Compound & Symmetry & Case & Method & Remark & Result \\
\hline
In$_3$HfRh$_8$ & P3m1 & - & LDA & - & N(E) within ~0.4 eV of E$_F$ 0.899 states/eV per atom \\
Ni$_5$Cu$_7$ & P3m1 & - & SOGGA & - & N(E) within ~0.4 eV of E$_F$ 0.936 states/eV per atom; degree of spin polarisation around E$_F$ -1.44 %; largest single-site spin moment (m$_{max}$) 0.473 μB \\
In$_2$GaSb$_3$ & C2/c & - & r2SCAN & - & N(E) within ~0.4 eV of E$_F$ 0.550 states/eV per atom; energy relative to the Immm ordering -1.335 meV per atom \\
TaNb$_6$WC$_4$ & P3m1 & (0001) plane strained biaxially by +1% & r2SCAN & - & N(E) within ~0.4 eV of E$_F$ 0.390 states/eV per atom; strain energy per atom 4.435 meV per atom; average in-plane normal stress (+ tensile, − compressive) 5.014 GPa \\
CoPtZrSi2 & F222 & - & HSE06 & - & N(E) within ~0.4 eV of E$_F$ 0.355 states/eV per atom \\
MgGe$_6$ & Cmcm & in the unit cell of NaGe$_6$ & r2SCAN & - & N(E) within ~0.4 eV of E$_F$ 0.300 states/eV per atom \\
Cr$_2$ZrS$_4$ & C2/m & AFM stacking of FM (010) layers & PBEsol & - & N(E) within ~0.4 eV of E$_F$ 0.607 states/eV per atom; largest single-site spin moment (m$_{max}$) 2.358 μB; total energy with respect to the ferromagnetically initialized calculation -36.36 meV per Cr atom \\
dihafnium silicide (Hf$_2$Si) & Pnma & - & HSE12 & - & N(E) within ~0.4 eV of E$_F$ 0.435 states/eV per atom; energy per atom referenced to the I4/mcm structure 188.9 meV per atom \\
Rh$_6$CoNiAl$_8$ & I4/mmm & (001) plane strained biaxially by -1.5% & PBEsol & - & N(E) within ~0.4 eV of E$_F$ 0.369 states/eV per atom; strain energy per atom 6.065 meV per atom; average in-plane normal stress (+ tensile, − compressive) -4.423 GPa \\
W$_2$Mo$_4$AlGa & P-1 & Pmmm configuration & HSE06 & - & N(E) within ~0.4 eV of E$_F$ 0.362 states/eV per atom \\
In$_3$Bi$_3$Se$_7$S & R3m & (11-20) plane strained biaxially by +2.25% & v2-sregTM & - & N(E) within ~0.4 eV of E$_F$ 0.252 states/eV per atom \\
Ni$_2$GaSnAl & Cm & - & r2SCAN & - & N(E) within ~0.4 eV of E$_F$ 0.236 states/eV per atom; energy relative to the P2/m ordering -13.46 meV per atom \\
Pt$_5$Ga$_3$ & Pbam & -2% axial strain in the [001] direction & r2SCAN+SOC & - & N(E) within ~0.4 eV of E$_F$ 0.277 states/eV per atom \\
VAu$_2$ & Cmcm & - & PBEsol & doubtful: the cells may differ in a second way, such as a distortion that only some of them made, so their differences needn't come from the stated change & N(E) within ~0.4 eV of E$_F$ 0.935 states/eV per atom \\
NbPdSi & Pnma & +1% axial strain in the [100] direction & r2SCAN+D3(BJ)+SOC & - & N(E) within ~0.4 eV of E$_F$ 0.516 states/eV per atom; strain energy per atom 0.922 meV per atom; uniaxial stress (+ tensile, − compressive) 1.978 GPa \\
Pd$_3$InSn$_2$ & P6$_3$/mmc & - & r2SCAN-L & - & N(E) within ~0.4 eV of E$_F$ 0.516 states/eV per atom \\
La3Ir7Pd2 & R-3m & - & PBEsol+SOC & - & N(E) within ~0.4 eV of E$_F$ 0.848 states/eV per atom \\
MnPtS$_2$ & R-3m & spin-unpolarized & r2SCAN & - & N(E) within ~0.4 eV of E$_F$ 1.190 states/eV per atom \\
Nb$_2$WReS$_8$ & Pmm2 & ordering with Pmm2 symmetry, 57% of pairs unlike & GFN1-xTB (tight binding) & - & N(E) within ~0.4 eV of E$_F$ 0.448 states/eV per atom \\
NiPdAu$_7$ & P-31m & - & PBEsol & - & N(E) within ~0.4 eV of E$_F$ 0.558 states/eV per atom \\
Sc$_3$Ti$_3$Rh$_4$In$_6$ & Amm2 & - & vdW-DF-C09 & - & N(E) within ~0.4 eV of E$_F$ 0.639 states/eV per atom \\
NbB$_2$F$_8$ & C2/m & in the unit cell of VB$_2$F$_8$ & r2SCAN+D3(BJ) & - & N(E) within ~0.4 eV of E$_F$ 0.606 states/eV per atom \\
B$_6$N$_3$As$_2$Sb & Cm & - & PBEsol & - & N(E) within ~0.4 eV of E$_F$ 0.117 states/eV per atom \\
Nb$_5$Ir$_7$ & Pmm2 & (001) plane strained biaxially by +1.2% & MS-PBEl & - & N(E) within ~0.4 eV of E$_F$ 0.817 states/eV per atom \\